Relaxed structures from a DFT study of dicobalt hexacarbonyl tert-butylacetylene adsorbed on fluorinated rutile SnO2(110), with 4.7 terminal F and 4.7 bridging F per nm²

They can include metastable forms and reference structures, such as a clean host or a free molecule. Learned potentials proposed many of the starting structures, and made any amorphous part.

A slab (C12Co2F24H10O90Sn48, net moment 1.7 μB), relaxed in r2SCAN+rVV10 with the first 78 atoms held:
186
Lattice="11.7086 0 0 4.0184 10.9974 0 0 0 38" pbc="T T F"
F 2.622 1.834 5.001
F 5.241 3.667 5.001
F 7.865 5.499 5.001
F 10.487 7.33 5.001
F 13.108 9.16 5.001
F 4.019 10.996 5
F 7.162 0.92 5.77
F 9.783 2.751 5.77
F 12.404 4.586 5.769
F 3.317 6.419 5.77
F 5.939 8.251 5.77
F 8.559 10.085 5.769
Sn 11.705 0.003 6.897
Sn 2.618 1.837 6.897
Sn 5.239 3.67 6.898
Sn 7.86 5.502 6.898
Sn 10.481 7.336 6.897
Sn 13.102 9.168 6.897
O 9.626 0.186 7.003
O 4.697 1.655 7.011
O 12.247 2.019 7.004
O 7.318 3.487 7.01
O 3.159 3.853 7.006
O 9.939 5.321 7.011
O 5.781 5.686 7.006
O 12.559 7.154 7.012
O 8.402 7.519 7.005
O 3.473 8.987 7.01
O 11.023 9.352 7.005
O 6.094 10.82 7.011
Sn 5.851 0.004 7.1
Sn 8.472 1.837 7.101
Sn 11.093 3.67 7.098
Sn 13.714 5.503 7.1
Sn 4.627 7.336 7.1
Sn 7.248 9.169 7.099
O 7.161 0.921 8.353
O 9.782 2.755 8.352
O 12.402 4.587 8.352
O 3.316 6.42 8.352
O 5.937 8.254 8.352
O 8.558 10.087 8.352
O 11.704 0.006 8.982
O 2.617 1.838 8.983
O 5.239 3.671 8.984
O 7.86 5.503 8.984
O 10.481 7.336 8.983
O 13.102 9.17 8.983
Sn 1.308 0.92 10.277
Sn 3.929 2.753 10.277
Sn 6.55 4.586 10.278
Sn 9.171 6.419 10.278
Sn 11.792 8.252 10.277
Sn 14.413 10.085 10.277
O 9.217 0.771 10.363
Sn 7.162 0.921 10.416
O 5.106 1.071 10.364
O 11.839 2.604 10.364
Sn 9.783 2.753 10.415
O 7.727 2.903 10.363
O 2.751 4.437 10.364
Sn 12.404 4.586 10.414
O 10.348 4.736 10.364
O 5.373 6.27 10.362
Sn 3.317 6.42 10.415
O 12.969 6.569 10.362
O 7.994 8.103 10.363
Sn 5.938 8.252 10.415
O 3.882 8.402 10.363
O 10.614 9.936 10.362
Sn 8.559 10.085 10.415
O 6.503 10.235 10.362
O 11.706 0.004 11.594
O 2.618 1.837 11.595
O 5.239 3.671 11.595
O 7.86 5.504 11.595
O 10.482 7.336 11.595
O 13.102 9.169 11.594
O 7.164 0.917 12.467
O 9.782 2.75 12.466
O 12.402 4.586 12.462
O 3.319 6.421 12.462
O 5.941 8.252 12.464
O 8.563 10.082 12.466
Sn 11.709 0.005 13.628
Sn 2.62 1.837 13.63
Sn 5.239 3.668 13.63
Sn 7.859 5.501 13.628
Sn 10.48 7.333 13.621
Sn 13.106 9.17 13.621
O 9.653 0.154 13.713
O 4.675 1.687 13.711
O 12.272 1.988 13.713
O 7.294 3.519 13.71
O 3.183 3.82 13.712
O 9.915 5.351 13.704
O 5.803 5.651 13.715
O 12.538 7.187 13.711
O 8.425 7.482 13.713
O 3.453 9.021 13.705
O 11.049 9.315 13.721
O 6.073 10.853 13.71
Sn 5.853 0.004 13.78
Sn 8.472 1.836 13.78
Sn 11.091 3.668 13.772
Sn 13.715 5.503 13.763
Sn 4.63 7.338 13.773
Sn 7.25 9.169 13.778
O 7.162 0.925 15.095
O 9.782 2.758 15.096
O 12.404 4.591 15.082
O 3.311 6.422 15.081
O 5.936 8.254 15.092
O 8.556 10.089 15.091
O 0.007 0.005 15.711
O 2.622 1.838 15.717
O 5.239 3.662 15.715
O 7.864 5.488 15.712
O 10.479 7.314 15.698
O 13.12 9.167 15.699
Sn 9.167 6.415 16.949
Sn 11.788 8.255 16.901
Sn 14.423 10.087 16.947
Sn 1.315 0.917 16.959
Sn 3.932 2.748 16.962
Sn 6.549 4.579 16.953
O 9.248 0.735 17.098
O 5.088 1.098 17.116
O 11.866 2.571 17.097
O 7.705 2.927 17.119
O 2.777 4.407 17.101
Sn 12.409 4.578 17.143
O 10.331 4.771 17.114
O 5.392 6.231 17.089
Sn 3.323 6.419 17.144
O 12.944 6.602 17.115
O 8.018 8.063 17.082
O 3.86 8.432 17.095
O 10.643 9.9 17.06
O 6.487 10.264 17.108
Sn 7.165 0.913 17.172
Sn 9.785 2.749 17.172
Sn 5.942 8.249 17.168
Sn 8.564 10.079 17.166
F 0.002 0 18.306
F 2.616 1.843 18.313
F 5.236 3.675 18.313
F 7.851 5.504 18.304
F 10.49 7.358 18.287
F 13.095 9.143 18.285
F 7.199 0.838 19.09
F 9.808 2.774 19.092
F 12.425 4.597 19.075
F 3.294 6.45 19.076
F 5.931 8.221 19.082
F 8.614 10.026 19.079
H 12.696 7.023 19.579
H 9.986 5.31 19.915
C 12.496 7.009 20.635
O 13.681 10.67 20.589
H 9.28 6.731 20.73
C 9.595 5.693 20.856
H 11.566 3.778 21.038
O 3.045 4.094 20.952
H 8.719 5.097 21.121
C 13.125 9.806 21.066
C 2.63 5.048 21.402
C 11.844 6.378 21.588
O 4.37 8.208 21.8
C 10.638 9.076 21.838
O 9.58 9.484 21.803
C 10.662 5.546 21.949
C 3.461 7.541 21.934
C 11.136 4.078 21.993
Co 12.317 8.445 21.969
Co 13.695 6.534 22.143
H 10.264 3.449 22.183
H 11.862 3.923 22.794
C 10.104 5.941 23.319
H 9.701 6.955 23.31
H 9.294 5.26 23.583
C 12.733 8.897 23.637
C 13.725 6.009 23.853
H 10.87 5.877 24.093
O 13.024 9.202 24.696
O 13.736 5.662 24.938

A slab (C12Co2F24H10O90Sn48), relaxed in r2SCAN+rVV10 with the first 78 atoms held:
186
Lattice="11.7086 0 0 4.0184 10.9974 0 0 0 38" pbc="T T F"
F 2.622 1.834 5.001
F 5.241 3.667 5.001
F 7.865 5.499 5.001
F 10.487 7.33 5.001
F 13.108 9.16 5.001
F 4.019 10.996 5
F 7.162 0.92 5.77
F 9.783 2.751 5.77
F 12.404 4.586 5.769
F 3.317 6.419 5.77
F 5.939 8.251 5.77
F 8.559 10.085 5.769
Sn 11.705 0.003 6.897
Sn 2.618 1.837 6.897
Sn 5.239 3.67 6.898
Sn 7.86 5.502 6.898
Sn 10.481 7.336 6.897
Sn 13.102 9.168 6.897
O 9.626 0.186 7.003
O 4.697 1.655 7.011
O 12.247 2.019 7.004
O 7.318 3.487 7.01
O 3.159 3.853 7.006
O 9.939 5.321 7.011
O 5.781 5.686 7.006
O 12.559 7.154 7.012
O 8.402 7.519 7.005
O 3.473 8.987 7.01
O 11.023 9.352 7.005
O 6.094 10.82 7.011
Sn 5.851 0.004 7.1
Sn 8.472 1.837 7.101
Sn 11.093 3.67 7.098
Sn 13.714 5.503 7.1
Sn 4.627 7.336 7.1
Sn 7.248 9.169 7.099
O 7.161 0.921 8.353
O 9.782 2.755 8.352
O 12.402 4.587 8.352
O 3.316 6.42 8.352
O 5.937 8.254 8.352
O 8.558 10.087 8.352
O 11.704 0.006 8.982
O 2.617 1.838 8.983
O 5.239 3.671 8.984
O 7.86 5.503 8.984
O 10.481 7.336 8.983
O 13.102 9.17 8.983
Sn 1.308 0.92 10.277
Sn 3.929 2.753 10.277
Sn 6.55 4.586 10.278
Sn 9.171 6.419 10.278
Sn 11.792 8.252 10.277
Sn 14.413 10.085 10.277
O 9.217 0.771 10.363
Sn 7.162 0.921 10.416
O 5.106 1.071 10.364
O 11.839 2.604 10.364
Sn 9.783 2.753 10.415
O 7.727 2.903 10.363
O 2.751 4.437 10.364
Sn 12.404 4.586 10.414
O 10.348 4.736 10.364
O 5.373 6.27 10.362
Sn 3.317 6.42 10.415
O 12.969 6.569 10.362
O 7.994 8.103 10.363
Sn 5.938 8.252 10.415
O 3.882 8.402 10.363
O 10.614 9.936 10.362
Sn 8.559 10.085 10.415
O 6.503 10.235 10.362
O 11.706 0.004 11.594
O 2.618 1.837 11.595
O 5.239 3.671 11.595
O 7.86 5.504 11.595
O 10.482 7.336 11.595
O 13.102 9.169 11.594
O 7.159 0.919 12.465
O 9.781 2.75 12.462
O 12.409 4.588 12.462
O 3.319 6.422 12.466
O 5.936 8.254 12.467
O 8.557 10.087 12.466
Sn 11.704 0.003 13.623
Sn 2.619 1.839 13.623
Sn 5.241 3.672 13.628
Sn 7.861 5.504 13.63
Sn 10.48 7.336 13.628
Sn 13.101 9.168 13.627
O 9.648 0.153 13.711
O 4.675 1.69 13.716
O 12.271 1.986 13.714
O 7.297 3.521 13.711
O 3.185 3.821 13.712
O 9.916 5.353 13.709
O 5.806 5.654 13.715
O 12.536 7.185 13.714
O 8.425 7.485 13.714
O 3.449 9.02 13.713
O 11.046 9.317 13.714
O 6.069 10.855 13.719
Sn 5.85 0.004 13.779
Sn 8.469 1.835 13.772
Sn 11.094 3.671 13.758
Sn 13.719 5.505 13.773
Sn 4.628 7.337 13.78
Sn 7.247 9.169 13.777
O 7.163 0.922 15.094
O 9.787 2.755 15.079
O 12.403 4.58 15.081
O 3.316 6.42 15.095
O 5.937 8.255 15.096
O 8.556 10.087 15.092
O 11.696 0.004 15.708
O 2.619 1.846 15.706
O 5.244 3.676 15.713
O 7.865 5.499 15.718
O 10.478 7.33 15.714
O 13.101 9.167 15.71
Sn 1.309 0.916 16.922
Sn 3.934 2.757 16.945
Sn 11.788 8.252 16.948
Sn 14.409 10.082 16.95
Sn 6.549 4.591 16.96
Sn 9.169 6.422 16.961
O 9.247 0.743 17.1
O 5.084 1.106 17.103
O 11.859 2.568 17.13
Sn 9.773 2.759 17.135
O 7.703 2.935 17.099
O 2.772 4.402 17.092
Sn 12.408 4.591 17.14
O 10.332 4.768 17.111
O 5.395 6.241 17.107
O 12.942 6.598 17.098
O 8.015 8.073 17.105
O 3.857 8.437 17.102
O 10.637 9.904 17.091
O 6.481 10.272 17.101
Sn 7.162 0.918 17.171
Sn 3.317 6.421 17.173
Sn 5.937 8.254 17.171
Sn 8.562 10.085 17.163
F 11.71 0.014 18.31
F 2.604 1.839 18.3
F 5.234 3.669 18.31
F 7.864 5.498 18.313
F 10.485 7.335 18.31
F 13.091 9.173 18.301
F 7.204 0.91 19.091
F 9.777 2.766 19.07
F 12.434 4.555 19.078
F 3.292 6.404 19.088
F 5.926 8.287 19.088
F 8.575 10.107 19.082
H 11.934 2.326 19.631
H 6.293 10.705 20.118
H 3.339 2.1 20.493
O 10.023 5.293 20.606
C 12.04 2.089 20.676
O 14.498 9.633 20.745
C 10.705 4.554 21.125
C 6.379 10.542 21.191
C 14.639 10.646 21.239
H 7.344 10.064 21.363
C 3.473 1.781 21.525
H 5.588 9.86 21.507
H 4.41 1.225 21.586
C 1.017 1.478 21.614
O 8.183 2.362 21.593
C 9.214 1.906 21.722
C 2.321 0.872 21.982
Co 10.857 1.223 22.017
C 13.204 4.474 22.019
O 2.383 5.177 21.962
Co 11.751 3.41 22.109
H 3.555 2.663 22.16
C 2.429 0.591 23.479
H 3.413 0.173 23.697
C 10.764 0.696 23.72
C 11.102 3.741 23.736
H 5.696 10.868 23.802
H 2.311 1.507 24.063
O 10.694 0.371 24.811
O 10.657 3.955 24.763
